* Ge5Sn3 (#156): LAK (remark: doubtful: it includes the strain energy of another functional's geometry) formation energy 0.1 eV per atom
* HfZrNbN3 (P3m1): PBE+D3(BJ)-ATM+SOC formation energy -1.6 eV per atom
* Zr2SiN3 (#164): MACE-MPA-0 (machine-learned potential) formation energy -1.1 eV per atom
* FePd3PtNi3 (P-4m2): PET-OMat-S (machine-learned potential) formation energy 0.0 eV per atom
* MnLaLiO4 (#129): PBE+U formation energy -2.7 eV per atom
* ZrMg2GeO6 (#146): MACE-MPA-0 (machine-learned potential) formation energy -2.7 eV per atom
* Sb3AgSn (Cm): SCAN (remark: doubtful: it includes the strain energy of another functional's geometry) formation energy 0.2 eV per atom
* PbB2SiO6 (#148): SevenNet-0 (machine-learned potential) formation energy -2.3 eV per atom
* ScTaS2 (#187): PW91 formation energy -1.0 eV per atom
* titanium(IV) selenide (TiSe2), sheet: r²SCAN+rVV10 (remark: doubtful: it includes the strain energy of another functional's geometry) formation energy -1.2 eV per atom
* Nb2WMoS8 (Pmm2): RPBE (remark: doubtful: it includes the strain energy of another functional's geometry) formation energy -0.8 eV per atom
* Sc2AlGaSb4 (P4/mmm): DFT (PBE) formation energy -0.4 eV per atom
* TaPb2FeO6 (#12): DFT (PBE) (remark: doubtful: it includes the strain energy of another functional's geometry) formation energy -1.8 eV per atom
* Sn2Pd5Mn3 (#166): DFT (PBE) formation energy -0.3 eV per atom
* ZnK4PAs (#160): PET-OMAD-S (machine-learned potential) formation energy -0.4 eV per atom
* SnSi5C6 (P3m1): RPBE (remark: doubtful: it includes the strain energy of another functional's geometry) formation energy 0.1 eV per atom
* Nb4V2C3 (#164): DFT (PBE) formation energy -0.5 eV per atom
* W3Pd2Si4 (C2/m): TPSS (remark: doubtful: it includes the strain energy of another functional's geometry) formation energy -0.1 eV per atom
* PbSi2CGe2 (#156): DFT (PBEsol) formation energy 0.3 eV per atom
* Fe5La3GeO14 (#143): PBE+U formation energy -2.5 eV per atom
* Sn3CuAu2 (#36): PET-OMAD-S (machine-learned potential) formation energy -0.2 eV per atom
* Cd6SSe5 (#146): BLYP (remark: doubtful: it includes the strain energy of another functional's geometry) formation energy -0.7 eV per atom
* CrTi4N5 (#71): vdW-DF2 formation energy -1.7 eV per atom
* Ni3Co3Mg2C2 (#115): DFT-LDA formation energy -0.2 eV per atom
* Al2PAs (#160): SevenNet-0+D3(BJ) (machine-learned potential) formation energy -0.5 eV per atom
* LaLuAl2O6 (Imm2): SevenNet-0 (machine-learned potential) formation energy -3.3 eV per atom
* ScRuBi2O6 (#146): DFT (PBEsol) formation energy -1.7 eV per atom
* CuHf (#166): PET-OMAD-S (machine-learned potential) formation energy 0.1 eV per atom
* AuAl2Bi2 (C2/c): DFT (PBEsol) formation energy -0.1 eV per atom
* RuHfPb2O6 (#123): SevenNet-l3i5 (machine-learned potential) formation energy -1.7 eV per atom
* TiNbGe2 (R-3m): DFT (PBE) formation energy -0.3 eV per atom
* Ge4NH4I, sheet: DFT (PBEsol) formation energy 0.3 eV per atom